{"formula": "ferroelectric Pca2_1 ZrO2(111) film sandwiched between Ru(0001) electrodes under short-circuit conditions", "case": "6 cation planes thick, hcp Ru strained to fit the film, abrupt single-domain model, polarization counted from cubic fluorite, polarized from bottom to top, with one O vacancy just under cation plane 6 from the bottom (by its place in the cubic fluorite), on a site that is fourfold in the bulk, one per 46 Å², neutral cell", "xc": "PBEsol on r2SCAN+rVV10 geometries", "remark": "not checked against measurements; includes a slide or shear of the stack; includes the electrode's rearranging", "E_f(vacancy) (vs. O2 at 0 K, uncorrected) [eV]": 5.12}
{"formula": "Pca2_1 Hf0.5Zr0.5O2(111) ferroelectric capacitor with Ir(111) electrodes under short-circuit boundary conditions", "case": "6 cation planes thick, ordered alloy, fcc Ir strained to fit the film, abrupt single-domain model, polarization counted from cubic fluorite, polarized from bottom to top, with one O vacancy just under cation plane 2 from the bottom (by its place in the cubic fluorite), on a site that is fourfold in the bulk, one per 45 Å², neutral cell", "xc": "PBEsol on r2SCAN+rVV10 geometries", "remark": "not checked against measurements; includes a local reversal of the film's polarization", "E_f(vacancy) (vs. O2 at 0 K, uncorrected) [eV]": 4.04}
{"formula": "ferroelectric Pca2_1 HfO2(111) film sandwiched between Ru(0001) electrodes under short-circuit conditions", "case": "6 cation planes thick, hcp Ru strained to fit the film, abrupt single-domain model, polarization counted from cubic fluorite, polarized from bottom to top, with one O vacancy just above cation plane 5 from the bottom (by its place in the cubic fluorite), on a site that is fourfold in the bulk, one per 45 Å², neutral cell", "xc": "RPBE on r2SCAN+rVV10 geometries", "remark": "not checked against measurements; includes a slide or shear of the stack", "E_f(vacancy) (vs. O2 at 0 K, uncorrected) [eV]": 5.27}